Computed values

- InGaZnO4 in a low-density amorphous state at 5.24 g/cm³, O atom (bonded to 1 In and 2 Zn at 1.90 to 1.99 Å), quenched sample no. 4, free of defects: HSE06 on r²SCAN geometries (remark: such values missed their lab check; a learned potential made the glass) oxygen-17 quadrupolar coupling C_Q 5.21 MHz